First-principles data

formula & symmetry & functional & remark & maximum magnetic moment on an individual atom [Bohr magnetons] & μ_0M_s [T] & magnitude of the spin polarisation P at the Fermi energy [%] \\
\hline
W$_3$MnMgN$_5$ & R3m, No. 160 & r2SCAN & the magnetic order is undecided & 3.78 & 0.00 & 0.00 \\